fragmentation of gaseous CHF2OCH3 into CHF2O and CH3⁻ upon electron capture, parent molecule: difluoromethyl methyl ether; ωB97M-V//ωB97X-D3(BJ) (remark: not checked against measurements); thermochemical threshold E_th(0 K) 3.83 eV
gas-phase dissociative ionization e⁻ + C6H5Cl → Ph⁺ + Cl + 2 e⁻, parent molecule: chlorobenzene; ωB97M-V//ωB97X-D3(BJ); thermochemical threshold E_th(0 K) 12.29 eV